Simulation summary

Li2Ti5Se8 in Cm was studied in r²SCAN, where its magnetic moment equals 0.01 μ_B/atom.

Ca5GeP2 in Cmce was studied in r²SCAN, where its magnetic moment equals 0.00 μ_B/atom.

Y2AgCuO4 in P-6m2 was studied in r2SCAN+rVV10, where its magnetic moment equals 0.00 μ_B/atom.

Within r2SCAN+U, Cr2O2(BO3) in C2/c (remark: the magnetic order is undecided) is found to have a magnetic moment of 0.62 μ_B/atom.

Within r2SCANh, Li22Mg5Mn4N18 in P1 (remark: the magnetic order is undecided) is found to have a magnetic moment of 0.12 μ_B/atom.

Within r2SCAN+D4, rhombohedral Bi2Se3 in R-3m is found to have a magnetic moment of 0.00 μ_B/atom.

Within r2SCAN+U, Zn2CoF6 in P-421m is found to have a magnetic moment of 0.00 μ_B/atom.

FePtBe2 in I4/mmm was studied in r²SCAN, where its magnetic moment equals 0.00 μ_B/atom.

Within r²SCAN, Ti4Mo13Re3S32 in R3m is found to have a magnetic moment of 0.06 μ_B/atom.

Ho3Mn9Co2B4 in P6/mmm was studied in r²SCAN (remark: 4f moments left out), where its magnetic moment equals 1.46 μ_B/atom.

Within r2SCAN+rVV10, PtSnO in R32 is found to have a magnetic moment of 0.00 μ_B/atom.

TiSnO2 in R-3m was studied in r2SCAN+U+rVV10 (remark: the magnetic order is undecided), where its magnetic moment equals 0.00 μ_B/atom.

B2N2Se in P21 was studied in r²SCAN, where its magnetic moment equals 0.00 μ_B/atom.

Ba4CuInBi4 in Cm was studied in r²SCAN, where its magnetic moment equals 0.00 μ_B/atom.

SnSe7 in P1 was studied in r2SCAN+rVV10, where its magnetic moment equals 0.00 μ_B/atom.

Within r²SCAN, Ta3N2 in I4/mmm is found to have a magnetic moment of 0.00 μ_B/atom.

Au7Sn2C in Cmce was studied in r²SCAN, where its magnetic moment equals 0.00 μ_B/atom.

Within r2SCAN+rVV10, MgZrSe3 in C2/m is found to have a magnetic moment of 0.00 μ_B/atom.

CaRuSiSe5 in P21 was studied in r²SCAN, where its magnetic moment equals 0.00 μ_B/atom.

Fe6Co2Al in R-3 was studied in r²SCAN, where its magnetic moment equals 2.11 μ_B/atom.

Bi2Mg8Te5 in C2 was studied in r2SCAN+rVV10, where its magnetic moment equals 0.00 μ_B/atom.

La2CuMnAsO2Te in P4/nmm was studied in r²SCAN, where its magnetic moment equals 0.00 μ_B/atom.

AuGaSiO5 in Pmma was studied in r²SCAN, where its magnetic moment equals 0.00 μ_B/atom.

Within r2SCAN+U, Ni2MnF6 in P42/mnm is found to have a magnetic moment of 0.00 μ_B/atom.

Within r2SCAN+rVV10, CaBiO(PO4) in P-1 is found to have a magnetic moment of 0.00 μ_B/atom.

Rh2ZrS5 in R-3c was studied in r2SCAN+rVV10, where its magnetic moment equals 0.00 μ_B/atom.

Al2VO4 in I-42d was studied in HSE06, where its magnetic moment equals 0.00 μ_B/atom.

SrCaFe(PO4)2 in P-1 was studied in r2SCAN+U, where its magnetic moment equals 0.00 μ_B/atom.

Within HSE06, Ba(VO)2F8·H2O in Fdd2 is found to have a magnetic moment of 0.00 μ_B/atom.

Within r²SCAN, TiMn2Rh in I4/mmm is found to have a magnetic moment of 0.00 μ_B/atom.

ScMoN2 in P-1 was studied in r²SCAN, where its magnetic moment equals 0.00 μ_B/atom.

La4Co3IO14 in P1 was studied in r2SCAN+U, where its magnetic moment equals 0.00 μ_B/atom.